{"formula": "Al2CrV3O12", "sg": "C2/m", "xc": "HSE06, on the structure from r2SCAN+U", "electronic permittivity": 4.78}
{"formula": "half-Heusler MgCuSn", "xc": "r2SCAN, from the optical spectrum", "plasma energy of the free electrons [eV]": 7.10}
{"formula": "Y5Ir2Si", "sg": "I4/mcm", "case": "spin-orbit: if heavy", "xc": "the Boltzmann equation for a metal (r2SCAN, scaled by Ziman's formula, with PBEsol's spin-orbit correction)", "phonon-limited resistivity at 77 K by Ziman's formula in r2SCAN, with any correction for spin-orbit coupling [μΩ cm]": 52.00}
{"formula": "lead hexaboride", "sg": "Pm-3m", "xc": "DFT (r2SCAN)", "formation energy [eV/atom]": 0.1}
{"formula": "NaLiMo2O4", "sg": "C2/m", "xc": "hybrid DFT (HSE06)", "volume [Å³/atom]": 10}
{"formula": "calcium-ferrite-type CaGa2O4", "xc": "PBE0", "magnetic moment [μB/atom]": 0.0}
{"formula": "Fe2Pt2O7", "sg": "P-1", "case": "gap: G0W0, wavelength: 589, thickness: 500", "xc": "r2SCAN+U with independent particles and G0W0's gap, where absorption reaches 1 per μm", "remark": "by direct transitions alone, 0.27 eV above the indirect gap", "photon energy at which absorption reaches 1 per μm [eV]": 2.27}
{"formula": "metaboric acid", "sg": "Cc", "xc": "DFT (r2SCAN)", "magnetic moment [μB/atom]": 0.0}